Simulation summary

* Cs2SiSb2 [Pccn]: r2SCAN+rVV10 calculated density 4.33 g/cc, cohesive energy 2.84 eV/atom
* NaBC [P6_3/mmc]: r2SCAN meta-GGA heat of formation -0.1 eV/atom
* ZnH(OH) [P21]: QSGW with the vertex QP energy gap at the vertex-corrected QSGW level 6.86 eV, vertex-corrected QSGW direct band gap 6.86 eV
* Lu3Zr3Ni2 [Amm2]: r2SCAN meta-GGA compression modulus 75 GPa
* NaSbSe2 [P2_1/c]: DD-r2SCANH with spin-orbit coupling computed band-gap energy 1.4 eV; vs experiment: NaSbSe2 (Fm-3m): band gap = 1.3 eV (298 K, approximate)
* Ba2Sb(1 0 1) surface [I4/mmm]: r2SCAN+rVV10 surface energy γ 0.5 J/m^2
* Y8Rh3Pt21 [Fm-3m]: r2SCAN meta-GGA shear modulus 77 GPa, Young modulus 203 GPa
* rhombohedral Sb2Te3(0001) surface: band alignment in G0W0 (on r2SCAN's bands) ionization energy (G0W0) 5.19 eV, depth of the G0W0 conduction band minimum below the vacuum level at the most stable surface 4.69 eV
* BeS(11-20) surface [R3m]: r2SCAN meta-GGA ionisation energy 6.8 eV
* TaPt2 [Pnma]: r2SCAN meta-GGA heat of formation -0.8 eV/atom
* YZrNi2 [Amm2], (110) surface, no spin: r2SCAN meta-GGA surface energy γ 1.4 J/m^2
* Hg3Ti6N4 [R-3m]: DFT (PBEsol) magnetization M 0.0 μ_B/atom
* Sr4CaMgAl4N8 [C2]: r2SCAN meta-GGA high-frequency dielectric constant ε∞ (r2SCAN) 5.11
* BaCuInS3 [Cmcm]: r2SCAN meta-GGA heat of formation -1.2 eV/atom
* TiTe2O6 [C2]: HSE06 hybrid DFT computed min. direct gap 4.22 eV, calculated density 4.07 g/cc
* cubic pyrochlore Ca2Nb2O7: r2SCAN meta-GGA calculated density 4.42 g/cc, energy above the convex hull of competing phases 40 meV per atom, cohesive energy 6.52 eV/atom; vs experiment: Ca2Nb2O7 (phase not stated): density = 4.39 g/cm³